Relaxed structures from a DFT study of the aqueous equilibrium [VO(H2O)5]²⁺ + NH2OH ⇌ [VO(NH2OH)(H2O)4]²⁺ + H2O; ligand, in any protonation state: hydroxylamine

They can include metastable forms and fragments. Learned potentials proposed many of the starting structures.

A dissolved species (11 H, 1 N, 6 O and 1 V atoms, charge +2, doublet), relaxed in B3LYP-D4 in a continuum of water:
19
pbc="F F F"
V 0.252 0.1 0.612
N -1.595 -2.019 -0.086
O -0.26 -1.647 -0.047
H -1.727 -2.744 -0.809
H -1.898 -2.409 0.822
O 0.587 0.56 -1.579
O 2.172 -0.626 0.62
O 1.098 2.029 0.636
O -0.087 0.062 2.157
O -1.613 0.809 0.018
H -2.204 -1.211 -0.311
H 1.321 1.139 -1.84
H 0.652 -0.224 -2.149
H 2.869 -0.063 0.24
H 2.326 -1.528 0.29
H 1.152 2.44 1.515
H 0.711 2.701 0.049
H -2.132 1.309 0.671
H -1.624 1.322 -0.809

A dissolved species (9 H, 1 N, 5 O and 1 V atoms, charge +2, doublet), relaxed in B3LYP-D4 in a continuum of water:
16
pbc="F F F"
V 0.043 0.101 -0.647
N 1.307 0.666 1.909
O 0.406 1.097 0.948
H 1.019 1.029 2.831
H 2.257 1.016 1.704
O -1.087 1.716 -1.113
O 1.266 0.163 -1.633
O 0.507 -1.589 0.442
O -1.48 -1.008 -1.396
H 1.339 -0.37 1.955
H -1.893 1.675 -1.656
H -1.165 2.476 -0.512
H -0.231 -2.115 0.801
H 1.119 -2.221 0.023
H -1.356 -1.962 -1.545
H -2.049 -0.674 -2.112

A dissolved species (11 H, 1 N, 6 O and 1 V atoms, charge +2, doublet), relaxed in B3LYP-D4 in a continuum of water:
19
pbc="F F F"
V 0.069 -0.834 -0.283
N 2.01 1.303 -0.101
O 1.811 -0.054 0.091
H 1.241 1.845 0.336
H 2.901 1.58 0.338
O 0.262 -1.717 1.562
O -1.975 -1.26 -0.114
O 0.385 -2.049 -1.245
O -0.251 0.587 -1.761
O -0.625 0.988 0.894
H 2.051 1.547 -1.104
H -0.545 -1.932 2.06
H 0.895 -1.328 2.189
H -2.343 -1.84 -0.802
H -2.591 -0.513 -0.026
H -1.138 0.984 -1.809
H -0.025 0.314 -2.667
H -1.381 1.518 0.593
H -0.75 0.862 1.848

A dissolved species (11 H, 1 N, 6 O and 1 V atoms, charge +2, doublet), relaxed in B3LYP-D4 in a continuum of water:
19
pbc="F F F"
V 0.136 0.328 -0.813
N 1.97 -0.617 1.219
O 1.706 -0.603 -0.14
H 2.32 0.296 1.553
H 1.111 -0.854 1.751
O -0.846 -0.749 0.943
O -1.87 0.807 -1.179
O 0.699 1.243 -1.973
O 0.294 1.71 0.724
O -0.242 -1.419 -1.827
H 2.689 -1.33 1.415
H -1.275 -1.597 0.74
H -1.449 -0.282 1.545
H -2.502 0.725 -0.445
H -2.034 1.672 -1.591
H -0.537 2.037 1.112
H 0.835 2.496 0.535
H -1.158 -1.622 -2.084
H 0.153 -2.24 -1.486

A dissolved species with 12 outer waters (35 H, 1 N, 18 O and 1 V atoms, charge +2, doublet), relaxed in B3LYP-D4 in a continuum of water:
55
pbc="F F F"
V 0.542 0.637 1.05
N -1.887 -0.999 0.451
O -0.524 -1.053 0.749
H -2.242 -1.96 0.339
H -2.425 -0.521 1.221
O 0.409 0.631 -1.27
O 2.251 -0.445 0.726
O 1.567 2.333 0.647
O 0.67 0.602 2.63
O -1.138 1.802 0.996
H -2.05 -0.497 -0.436
H 1.219 0.949 -1.734
H 0.283 -0.286 -1.605
H 2.492 -0.828 -0.157
H 2.431 -1.145 1.419
H 2.503 2.288 0.294
H 1.098 3.068 0.155
H -1.876 1.513 1.59
H -1.5 2.073 0.104
O 2.601 -2.214 2.668
H 1.661 -2.432 2.876
H 3.004 -3.051 2.39
O -2.896 0.505 2.549
H -3.838 0.657 2.718
H -2.521 0.055 3.356
O -1.7 -0.81 4.569
H -2.297 -1.329 5.13
H -1.148 -1.476 4.092
O 0.293 -2.11 -1.692
H 0.079 -2.037 -0.738
H -0.432 -2.637 -2.106
O -0.12 -2.497 3.023
H -0.297 -2.045 2.16
H -0.469 -3.396 2.923
O 2.898 -1.526 -1.684
H 2.011 -1.936 -1.842
H 3.551 -2.241 -1.72
O -1.716 -3.548 -2.887
H -2.512 -3.025 -3.07
H -2.033 -4.295 -2.356
O 2.83 1.042 -2.538
H 2.991 0.075 -2.418
H 2.94 1.226 -3.483
O -3.975 2.254 -2.887
H -4.682 1.816 -2.387
H -3.916 1.752 -3.715
O -1.622 2.46 -1.501
H -1.009 1.728 -1.732
H -2.456 2.34 -2.016
O 0.281 4.266 -0.664
H 0.809 4.628 -1.392
H -0.454 3.772 -1.094
O 3.989 2.308 -0.432
H 4.614 1.703 -0.003
H 3.718 1.856 -1.267
